Simulation summary

With MEAM (force field), we obtain for Ni<sub>2</sub>CoFe<sub>2</sub> in I4mm, tetragonal (-3.6% strain along [001], no Poisson relaxation) an energy relative to the unstrained cell of 12.34 meV/atom and a uniaxial stress, positive in tension of -9.957 GPa.